formula & space group & system & method & result & experiment \\
\hline
CoWN$_2$ & P6$_3$/mmc & - & r2SCAN & density 11.63 g/cm^3; E$_{coh}$ 5.80 eV per atom; density of states at the Fermi level 0.035 per eV per atom & - \\
NaSr$_2$NI$_2$ & R-3m & - & r2SCAN & density 4.51 g/cm^3; E$_{coh}$ 3.32 eV per atom & - \\
Li$_2$MnN$_2$ & Ibam & - & r2SCAN & density 3.21 g/cm^3; formation energy with respect to competing phases -10 meV/atom & - \\
Cu$_2$SnTe$_3$ & Imm2 & - & r2SCAN+rVV10 & density 6.16 g/cm^3; E$_{coh}$ 3.36 eV per atom; density of states at the Fermi level 0.067 per eV per atom & Cu2SnTe3 (phase not stated): density 6.31 g/cm³ (X-ray) \\
P$_8$S$_{19}$ & R3 & - & r2SCAN+D4 & density 1.78 g/cm^3 & - \\
AgNbSe2 & P63/mmc, hexagonal & - & r2SCAN & density 7.45 g/cm^3; formation energy with respect to competing phases 117 meV/atom; E$_{coh}$ 4.23 eV per atom & - \\
Ba$_2$AsI & R-3m & - & r2SCAN+rVV10 & density 4.80 g/cm^3; formation energy with respect to competing phases -69 meV/atom; E$_{coh}$ 4.00 eV per atom & - \\
Co3NTe & Fd-3m & - & PBEsol & density 8.75 g/cm^3; density of states at the Fermi level 0.98 per eV per atom & - \\
YPtSi & P-6m2 & - & r2SCAN & density 8.66 g/cm^3; E$_{coh}$ 6.07 eV per atom; density of states at the Fermi level 0.68 per eV per atom & - \\
Mn$_3$SiO$_8$ & P2 & - & r2SCAN+U & density 5.08 g/cm^3; formation energy with respect to competing phases 72 meV/atom & - \\
B2 TiOs & Pm-3m & - & r2SCAN & density 13.52 g/cm^3; formation energy with respect to competing phases -275 meV/atom; E$_{coh}$ 7.21 eV per atom; density of states at the Fermi level 0.16 per eV per atom & - \\
PtBrCl & P2$_1$ & - & r2SCAN+rVV10 & density 7.21 g/cm^3; E$_{coh}$ 3.39 eV per atom & - \\
CsRb$_3$AuCl$_3$ & Pm-3m & - & r2SCAN+rVV10 & density 3.77 g/cm^3; formation energy with respect to competing phases 57 meV/atom; E$_{coh}$ 3.11 eV per atom & - \\
Ba$_2$CaAl$_3$Si$_3$ & R32 & - & r2SCAN & density 3.36 g/cm^3; formation energy with respect to competing phases 33 meV/atom; E$_{coh}$ 3.87 eV per atom; density of states at the Fermi level 0.46 per eV per atom & - \\
Cs$_2$SnGe$_3$O$_9$ & P6$_3$/m & - & r2SCAN & density 5.09 g/cm^3; formation energy with respect to competing phases -40 meV/atom; E$_{coh}$ 4.72 eV per atom & - \\
PbZnF$_6$ & R-3 & - & PBE & density 5.21 g/cm^3; formation energy with respect to competing phases -46 meV/atom; E$_{coh}$ 3.43 eV per atom & - \\
Na$_2$CN$_2$ & C2/m & - & r2SCAN & density 2.24 g/cm^3; formation energy with respect to competing phases -161 meV/atom; E$_{coh}$ 4.45 eV per atom & - \\
Rb$_3$Cu$_2$Ge$_2$Cl$_{13}$ & Pmm2 & - & r2SCAN+rVV10 & density 3.32 g/cm^3; formation energy with respect to competing phases 48 meV/atom; E$_{coh}$ 3.17 eV per atom & - \\
NdPbSb$_2$ & Pmmn & non-spin-polarized & r2SCAN+rVV10 & density 8.00 g/cm^3; density of states at the Fermi level 0.25 per eV per atom & - \\
BaWO$_4$ & I4$_1$/amd & - & r2SCAN & density 5.53 g/cm^3; formation energy with respect to competing phases 42 meV/atom; E$_{coh}$ 6.39 eV per atom & BaWO4 (tetragonal, I41/a): density 6.4 g/cm³ \\
CuBeS2 & P3m1 & - & r2SCAN+rVV10 & density 3.62 g/cm^3; formation energy with respect to competing phases 33 meV/atom; E$_{coh}$ 4.27 eV per atom; density of states at the Fermi level 0.38 per eV per atom & - \\
RuV$_2$O$_6$ & P4$_2$/mnm & - & r2SCAN & density 5.55 g/cm^3; formation energy with respect to competing phases 6 meV/atom; E$_{coh}$ 5.78 eV per atom & - \\
ilmenite-type MgMnO$_3$ & - & - & PBE & density 4.27 g/cm^3; formation energy with respect to competing phases -2 meV/atom; E$_{coh}$ 5.09 eV per atom & - \\
CePtSn & P-62m & - & r2SCAN & density 10.81 g/cm^3; formation energy with respect to competing phases -87 meV/atom; E$_{coh}$ 5.42 eV per atom; density of states at the Fermi level 0.32 per eV per atom & - \\
Ni$_2$SiSe & P-6m2 & - & PBE & density 6.60 g/cm^3; formation energy with respect to competing phases 173 meV/atom; E$_{coh}$ 4.47 eV per atom; density of states at the Fermi level 0.35 per eV per atom & - \\
Hg$_2$AuS$_2$F & P2$_1$ & - & r2SCAN+D4 & density 8.71 g/cm^3; formation energy with respect to competing phases 16 meV/atom & - \\
CuVO$_4$ & C2/c & - & r2SCAN & density 3.31 g/cm^3; formation energy with respect to competing phases 129 meV/atom; E$_{coh}$ 4.92 eV per atom & - \\
VCoB3 & Cmcm & - & r2SCAN & density 6.14 g/cm^3; formation energy with respect to competing phases -19 meV/atom; E$_{coh}$ 6.19 eV per atom; density of states at the Fermi level 0.34 per eV per atom & - \\
Fr$_9$Mn$_2$O$_2$F$_9$ & Cmcm & - & r2SCAN+U & density 6.84 g/cm^3; formation energy with respect to competing phases 30 meV/atom & - \\
AlSb & P-3m1 & - & PBE & density 4.10 g/cm^3; formation energy with respect to competing phases 124 meV/atom; E$_{coh}$ 3.11 eV per atom; density of states at the Fermi level 0.02 per eV per atom & AlSb (F-43m): density 4.26 g/cm³ (300 K), cohesive energy 652 kJ/mol (heats of formation) \\
ScTaO$_4$ & P2$_1$ & - & r2SCAN & density 7.38 g/cm^3; formation energy with respect to competing phases 31 meV/atom; E$_{coh}$ 7.34 eV per atom & - \\
CsLaTe$_2$Cl & P-3m1 & - & r2SCAN+rVV10 & density 4.39 g/cm^3; formation energy with respect to competing phases 346 meV/atom; E$_{coh}$ 3.84 eV per atom & - \\